First-principles data

At the rev-vdW-DF2 level, a SnHg3Se4(010) slab (space group Pmn21, orthorhombic) (15.0-Å-thick slab) shows a theoretical band-gap energy of 0.84 eV.
At the LDA level, a CaYO4(010) slab (space group Cm, monoclinic) (7.5-Å-thick slab) (remark: doubtful: the gap is so narrow that the bands may be crossed or inverted) shows a theoretical band-gap energy of 0.03 eV.
According to HSE12s, Sn2Ge3SeTe4 (space group Imm2) has a theoretical band-gap energy of 0.19 eV.
At the HSE06 level, the (010) surface of K5AuCl4 (space group C2/m) (8.9 Å film) shows a theoretical band-gap energy of 3.81 eV.
At the N12-SX level, 1T-PtS2 (space group P-3m1) shows a theoretical band-gap energy of 1.51 eV. Measurements on PtS2 (P-3m1) find a band gap of 0.95 eV (layer-type structure).
According to MS1, a MoRu6(100) slab (space group C2/m, monoclinic) (8.4-Å-thick slab) has a theoretical band-gap energy of 0.00 eV.
At the LDA level, Ga2SeS (space group R3m, rhombohedral) shows a theoretical band-gap energy of 1.05 eV.
According to vdW-DF3-opt2, a Mg2ScCu(100) slab (space group I4/mmm, tetragonal) (11.1-Å-thick slab) has a theoretical band-gap energy of 0.00 eV.